First-principles data

Formula & Symmetry & System & Functional & Remark & Result \\
\hline
TiSi2 & Fddd & Ga on Si's site at the stacking fault on (001), with a shift of 1/4[110], axes b < a < c & PBEsol on r²SCAN geometries & not checked against measurements & segregation energy at the site closest to the fault plane (negative = bound) 0.001 eV; minimum segregation energy among sites near the fault, negative if attractive -0.023 eV \\
SiH3(NiPr2) adsorbed on a free monolayer of MoS2 & - & coverage 0.72 per nm², intact & r²SCAN+rVV10 & not checked against measurements & ΔE_ads (negative means binding) -0.53 eV \\
gaseous Sn(OH)4 & - & name: tetrahydroxotin & binary-encounter-Bethe (BEB) theory on Hartree-Fock orbitals with an ωB97M-V threshold & not checked against measurements & electron-impact TICS at 12 eV 0.0176 Å²; electron-impact TICS at 15 eV 0.395 Å²; electron-impact TICS at 20 eV 2.14 Å²; electron-impact TICS at 30 eV 5.31 Å²; electron-impact TICS at 50 eV 8.38 Å²; electron-impact TICS at 70 eV 9.46 Å² \\
the aqueous reaction H2O2 + GeCl3(OGeH3) → GeCl3(OOH) + GeH3(OH) & - & undissociated molecules at 1 mol/L in pure water, no explicit solvent & DLPNO-CCSD(T)/CBS//B3LYP-D4 plus ωB97M-V/SMD solvation & checked against only a few measurements & Gibbs free energy change for the reaction at 25 °C 31.8 kJ mol⁻¹ \\
4H-carborundum & - & interstitial titanium, 4H polytype, charge +3, spin 1/2, about Cs symmetry, nucleus: C with 4 Si at 1.90 to 2.04 Å and 1 Ti at 2.06 Å, 2.06 Å from the atom with the most spin, mean of 2 alike & HSE06 & - & carbon-13 contact hyperfine coupling -1.86 MHz; anisotropic ¹³C HFC A_aniso (A∥ = A_iso + 2A_aniso) 5.77 MHz; local spin population from Voronoi analysis 0.061 electrons; atomic p spin population ρp (PAW sphere) 0.026 electrons \\
2L WSe2 (3R, AbA/BcB) & - & biaxial strain of +1%, stacking sequence read from the bottom up, capital letters denote anions & rev-vdW-DF2 & not checked against measurements & electrostatic potential step Δφ across the slab (vacuum above minus below) -57.3 mV; interlayer shear mode (SM) frequency for rigid layers 15.1 cm^-1; interlayer breathing mode frequency in the rigid-layer approximation 25.6 cm^-1; valence-band splitting Δv(K) between the two highest bands 66 meV; ΔV (electrostatic potential averaged over atomic sites, top layer − bottom layer) -55.5 mV \\
Ga2O3 (amorphous) & - & Ga atom (neighbours O at 1.86, 1.86, 1.88 and 1.92 Å; nearest metal Ga at 2.81 Å; 2.28 Å from the defect) at an O vacancy (charge +1; the missing O was bonded to 3 Ga; nearest metals Ga at 1.9 Å, Ga at 2.3 Å, Ga at 2.9 Å, Ga at 3.2 Å and Ga at 3.5 Å) & r²SCAN & not checked against measurements; a learned potential made the glass; this method's Ga and In couplings were 30 to 70% too small in two measured radicals; the isotropic part lacks core polarization; this form is never the stable one in HSE06 & ⁶⁹Ga Fermi-contact hyperfine constant 26.7 MHz; principal hyperfine parameter Aii(⁶⁹Ga), smallest by absolute value 22.9 MHz; principal ⁶⁹Ga HFCC (middle in magnitude) 24.4 MHz; principal value of A(⁶⁹Ga) with the largest magnitude 32.9 MHz \\
fcc Cu(111) / Al3-terminated C15 Al2La(111) junction & - & layers listed bottom to top, 16:3 commensurate supercell, up to 0.8% strain, close-packed directions misaligned by 30° between successive crystals & LAK + Landauer transport & the same calculation in r2SCAN missed its lab check on sharp joins of pure metals; an idealized interface; a lower structure may exist & area-specific resistance 2.10 fΩ m²; average reflection probability R for electrons incident from the lower Cu side 75.9 %; mean backscattering probability for electrons from the upper Al2La 36.5 %; G/A (Landauer) 0.2679 ×10¹⁵ S/m² \\
silicon (100) surface in the 2×1 reconstruction with one chlorine atom bonded to each dimer atom & - & C atom (in C2H5; bonded to 3 H and C) of reacted GaEt3 (split into C4H10ClGa (with Cl from the slab, with no bond to the surface) and C2H5 (on Si)), areal coverage of 0.85 per square nanometer & HSE06 ΔSCF on r²SCAN+rVV10 geometries & its lab check passed, but had no case like this; other products may be lower & BE(C 1s) relative to E_vac of the surface prior to adsorption (single-line experimental calibration) 289.65 eV \\
clean TiN(100) vs. amorphous Si3N4 (4.3 NH2/nm², 4.3 NH/nm²) & - & initial uptake of (2,4-dimethylpentadienyl)(ethylcyclopentadienyl)ruthenium after the inhibitor bis(dimethylamino)dimethylsilane (100 Pa; a full layer wherever it stays), at 10 Pa precursor & transition-state theory on rev-vdW-DF2//r²SCAN+rVV10 (no better than guessing on published processes) & this method missed its lab check on sticking probabilities; first steps on ideal surfaces, not a film's selectivity; one patch of a glass that a learned potential made; the limits are for a further step that takes 1 s or no time; the slab has a lower form; this approach missed its lab check on selectivity; uptake on Si3N4 may be too low; uptake on TiN(100) may be too low & lower limit of log10 of the uptake rate on TiN(100) over that on Si3N4 at 150 °C 0.1; lower limit of log10 of the uptake rate on TiN(100) over that on Si3N4 at 250 °C 3.3; lower limit of log10 of the uptake rate on TiN(100) over that on Si3N4 at 350 °C 1.1; upper-bound log10 uptake-rate ratio TiN(100)/Si3N4 at 150 °C 10.7; upper-bound log10 uptake-rate ratio TiN(100)/Si3N4 at 250 °C 7.4; upper-bound log10 uptake-rate ratio TiN(100)/Si3N4 at 350 °C 5.2 \\
Mo(110) (clean surface) & - & MoO2Br2 adsorbed on a full inhibitor layer of aniline (bound by aniline → C6H6N* + ½ H2; 2.6 per nm²), less one molecule per cell,, surface cell area 1.54 nm² & transition-state theory on optB88-vdW//r²SCAN+rVV10 & not checked against measurements; its electronic state is in doubt; with estimated vibrations & Arrhenius activation energy for molecular desorption (400 °C) 5.05 eV; log10 k_des (k_des in s⁻¹) for desorption of the intact molecule at 250 °C -30.5; log10 k_des (k_des in s⁻¹) for desorption of the intact molecule at 400 °C -19.6; log10 k_des (k_des in s⁻¹) for desorption of the intact molecule at 550 °C -12.7 \\
a-InGaZnO4 slab with a surface OH concentration of 6.9 per nm² & - & reaction O-H* + SiHCl3 → O-SiHCl2* + HCl (first ligand exchange), cell area 1.16 nm² & r²SCAN+rVV10 & one patch of a glass that a learned potential made & ε_HOMO of the product slab relative to the vacuum level after removal of any volatile product -5.97 eV; E_LUMO of the reacted slab vs. vacuum (any gas-phase product removed) -4.14 eV; μ_after − μ_before for the surface in this step (per cell, outward component, without any gaseous product) -0.10 e Å \\